DFT results

With RPBE//r2SCAN+rVV10, we obtain for the initially bare bixbyite Y$_{2}$O$_{3}$(111) surface after replacement of 0.5 O/nm² with Br (2 Br per O replaced) (surface area of 1.94 nm² per cell) a shift of the vacuum level from the unmodified surface (against the potential deep in the slab) of 0.38 eV.
With HSE06//r2SCAN+rVV10, we obtain for the AlN (0001) face bearing H$_{2}$O on one in four first-layer Al atoms and OH on all the others, once it has adsorbed 6.0 HCl/nm² (surface area of 1.00 nm² per cell) (remark: a rebuilt layer, which a real surface needn't reach; the polar slab has an unscreened field; the starting surface has a lower form) a shift of the vacuum level from the unmodified surface (against the potential deep in the slab) of 1.28 eV.
With HSE06//r2SCAN+rVV10, we obtain for the initially clean α-Al$_{2}$O$_{3}$(1$\bar{1}$02) surface with 1.6 O atoms per nm² each replaced by 2 Cl (surface area of 1.22 nm² per cell) (remark: a rebuilt layer, which a real surface needn't reach) a shift of the vacuum level from the unmodified surface (against the potential deep in the slab) of 1.03 eV.
With RPBE//r2SCAN+rVV10, we obtain for a structurally rearranged, initially clean (001) face of monoclinic ZrO$_{2}$ with 2.8 oxygen atoms per square nanometer each replaced by 2 Cl (surface area of 1.07 nm² per cell) (remark: a rebuilt layer, which a real surface needn't reach) a shift of the vacuum level from the unmodified surface (against the potential deep in the slab) of 0.35 eV.